Compound  Space group  System  Theory  Remark  Result
Ge2Bi2STe4  R3m  neutral S-on-Te antisite (next to 3 Bi), 36-atom cell, from the pure elements  DFT (r2SCAN)  doubtful: it includes the strain energy of another functional's geometry  E_f -0.2 eV
YTi₂Co₃(110) slab  P4/mmm, tetragonal  10.5 Å thick film  r2SCAN+rVV10  -  electronic DOS in a window of about ±0.2 eV centered on the Fermi energy 0.886 states/eV per atom
Mo₄ReS₉Te  Cm, monoclinic  freestanding sheet, 1L  DFT (r2SCAN)  doubtful  E_vac − E_F 4.0 eV
Li₂PbGeS₃Se  Cm, monoclinic  neutral germanium antisite on the lead site (Ge_Pb), 32-atom supercell, referenced to the pure elements  DFT-PBEsol  -  E_f 1.1 eV
La₂NiTiO₆(112̄0) slab  R3̄, rhombohedral  8.3 Å thick film  hybrid DFT (HSE06)  not the ground state  theoretical bandgap 3.8 eV
In₃Ga₂As₄Sb(112̄0) slab  R3m, rhombohedral  8.5 Å thick film  DFT (LDA)  -  theoretical bandgap 0.8 eV
Ta₄GaC₃  P6₃/mmc, hexagonal  silicon replacing gallium (Si_Ga), x_Si = 16.7%  BEEF-vdW  -  electronic DOS in a window of about ±0.4 eV centered on the Fermi energy 0.324 states/eV per atom
Ta₃Ag₂(110) slab  I4/mmm, tetragonal  7.1 Å thick film  EAM (force field)  -  specific surface energy 1.5 J m-2
Pb₄SSeTe₂  R3̄m, rhombohedral  neutral selenium vacancy (V_Se), 32-atom supercell, referenced to the pure elements  DFT-PBEsol  -  E_f 2.2 eV
Co₂SnGe(010) slab  P2₁/c, monoclinic  9.4 Å thick film  MS-B86bl  -  E_vac − E_F 4.3 eV
Cs₂NaVO₄(010) slab  P2₁/m, monoclinic  6.1 Å thick film  DFT (r2SCAN)  -  specific surface energy 0.3 J m-2
Ba3LaRu2O9  P63/mmc  neutral O interstitial, 30-atom cell, from the pure elements  r2SCAN+D3(BJ)  doubtful: it includes the strain energy of another functional's geometry  E_f 0.6 eV
InGaAs₂(010) slab  Pmc2₁, orthorhombic  14.4 Å thick film  hybrid DFT (HSE06)  -  average distance from each atom to its closest neighbor 2.515 angstrom; film thickness measured between the outermost atomic centers 12.45 angstrom; shortest nearest-neighbor distance 2.483 angstrom
InTaO₃(110) slab  C2/m, monoclinic  12.5 Å thick film  hybrid DFT (HSE06)  -  theoretical minimum direct band gap 2.515 eV
W₂TiMoSe₈  Pmm2, orthorhombic  -  rev-vdW-DF2  -  electronic DOS in a window of about ±0.4 eV centered on the Fermi energy 0.345 states/eV per atom
ScNbSi(001) slab  P4/nmm, tetragonal  14.6 Å thick film  TASK  -  E_vac − E_F 2.0 eV
HfNbMn₂  P4/mmm, tetragonal  zirconium replacing niobium (Zr_Nb), on 1 of 8 sublattice sites  DFT (r2SCAN)  -  electronic DOS in a window of about ±0.4 eV centered on the Fermi energy 0.785 states/eV per atom; spin polarization near the Fermi level -55.71 %; highest spin magnetic moment among all atomic sites 0.716 μB
Ta₃Ru₄Al(112̄0) slab  R3̄m, rhombohedral  4.4 Å thick film  r2SCAN+rVV10  doubtful: it includes the strain energy of another functional's geometry  specific surface energy 2.7 J m-2
Mn₂Fe₃  P4/mmm, tetragonal  -  PBEsol+DMFT  -  largest long-lived d-shell local moment in the paramagnetic state 2.909 μB; highest instantaneous on-site magnetic moment of the d electrons 3.280 μB
Mg15Si  P-6m2  neutral Si interstitial, 48-atom cell, Si-rich  DFT (r2SCAN)  -  E_f 0.7 eV
Ba₂IrPt₃Ge₄  P4̄m2, tetragonal  neutral interstitial barium (Baᵢ), supercell of 30 atoms  hybrid DFT (HSE06)  -  electronic DOS in a window of about ±0.4 eV centered on the Fermi energy 0.328 states/eV per atom
GaAl₃Sb₄  Cc, monoclinic  cadmium replacing aluminum (Cd_Al) (site 1 of 3), on 1 of 12 sublattice sites  DFT-PBEsol  -  substitutional energy 0.7 eV
GeO₂(010) slab  Cc, monoclinic  8.9 Å thick film  DFT-PBEsol  doubtful: the cell isn't fully relaxed  specific surface energy 0.7 J m-2
Nb₃S₄  P6₃/m, hexagonal  lanthanum replacing niobium (La_Nb), x_La = 16.7%  TM  -  electronic DOS in a window of about ±0.4 eV centered on the Fermi energy 0.434 states/eV per atom
Ta7In  Cmmm  -  hybrid DFT (HSE06)  -  electronic DOS in a window of about ±0.4 eV centered on the Fermi energy 0.642 states/eV per atom; G_H 72.23 GPa; Young's modulus (Voigt–Reuss–Hill average) 191.6 GPa; Voigt-Reuss-Hill Poisson ratio ν_VRH 0.326
WRhPtNi  I-4m2  (100) surface, 9.5 Å film  DFT (r2SCAN)  -  electronic DOS in a window of about ±0.2 eV centered on the Fermi energy 0.962 states/eV per atom
Tb₂Ni₂Sn  P4/mbm, tetragonal  -  DFT (r2SCAN)  -  electronic DOS in a window of about ±0.2 eV centered on the Fermi energy 2.238 states/eV per atom; spin polarization near the Fermi level -68.23 %; highest spin magnetic moment among all atomic sites 6.049 μB
WPd₅Cu₄(101) slab  P4/mmm, tetragonal  11.0 Å thick film  DFT-PBEsol  -  electronic DOS in a window of about ±0.2 eV centered on the Fermi energy 0.696 states/eV per atom
WPt2  C2/m  -  optB86b-vdW  -  electronic DOS in a window of about ±0.4 eV centered on the Fermi energy 0.523 states/eV per atom
Hf₂Zr₂CN(100) slab  Cmmm, orthorhombic  7.5 Å thick film  DFT (r2SCAN)  -  E_vac − E_F 3.5 eV
InGa₅P₂As₄  Cm, monoclinic  neutral indium antisite on the gallium site (In_Ga) (site 2 of 5), 36-atom supercell, referenced to the pure elements  DFT (r2SCAN)  -  E_f 0.3 eV
SrCa₃Pt  Pm3̄m, cubic  silver replacing platinum (Ag_Pt), x_Ag = 25%  DFT (r2SCAN)  -  length of lattice vector a 5.769 angstrom; average of the 6 shortest interatomic distances from the doping site 2.983 angstrom; ΔV/V (per-atom volumes) 2.929 %